Hg1 S1 Te1 Zn1 (space group No. 160), (11-20)-oriented surface, 6.5 Å film / GGA-PBE / mean distance to the nearest neighbour 2.441 Å / distance between the film's outermost nuclei 4.739 Å / shortest distance between two atoms 2.268 Å
ordered CuCl0.5I0.5 (space group No. 26), (0 1 0)-oriented surface, 14.0 Å film / GGA-PBE / mean distance to the nearest neighbour 2.399 Å / distance between the film's outermost nuclei 11.99 Å / shortest distance between two atoms 2.285 Å
Pt1 S2 (space group No. 164), sheet, 3 layers / PBE+D3(BJ) / mean distance to the nearest neighbour 2.393 Å / height between the outermost atoms 11.92 Å / mean spacing of the layers 4.729 Å
Mo4Te5Se3, sheet / GGA-PBE / mean distance to the nearest neighbour 2.621 Å / height between the outermost atoms 3.749 Å / lattice constant a 6.911 Å / lattice constant b 11.95 Å / mean distance from Se to its 3 nearest neighbours 2.549 Å / mean distance from Te to its 3 nearest neighbours 2.727 Å
InAlNSb (space group P3m1), (11-20) surface, 3.9 Å film / GGA-PBEsol / mean distance to the nearest neighbour 2.068 Å / distance between the film's outermost nuclei 3.297 Å / shortest distance between two atoms 1.786 Å
Mo1 Ni1 Si1 (space group No. 216), (1 1 0)-oriented surface, 4.0 Å film / GGA-PBE / mean distance to the nearest neighbour 2.353 Å / distance between the film's outermost nuclei 2.157 Å / shortest distance between two atoms 2.327 Å
ZnSnSb2 (space group I-42d), (110) surface, 6.7 Å film / r²SCAN / mean distance to the nearest neighbour 2.684 Å / distance between the film's outermost nuclei 4.991 Å / shortest distance between two atoms 2.625 Å
vacancy-ordered double perovskite Cs2TeCl6 (space group Fm-3m), (111) surface, 12.1 Å film / r²SCAN / mean distance to the nearest neighbour 2.802 Å / distance between the film's outermost nuclei 9.040 Å / shortest distance between two atoms 2.547 Å
Al1 Co1 (space group No. 187), (11-20)-oriented surface, 4.1 Å film / GGA-PBEsol / mean distance to the nearest neighbour 2.356 Å / distance between the film's outermost nuclei 2.835 Å / shortest distance between two atoms 2.270 Å
2-MnP4, (0 1 0)-oriented surface, 21.7 Å film / GGA-PBE (remark: doubtful) / mean distance to the nearest neighbour 2.209 Å / distance between the film's outermost nuclei 19.93 Å / shortest distance between two atoms 2.134 Å
Sm1 Te1 (space group No. 194), (10-10)-oriented surface, 3.8 Å film / DFT-LDA / mean distance to the nearest neighbour 3.066 Å / distance between the film's outermost nuclei 1.968 Å / shortest distance between two atoms 3.066 Å
C1 Ge1 Si1 Sn1 (space group No. 160), (11-20)-oriented surface, 7.5 Å film / GGA-PBEsol / mean distance to the nearest neighbour 2.052 Å / distance between the film's outermost nuclei 6.771 Å / shortest distance between two atoms 1.793 Å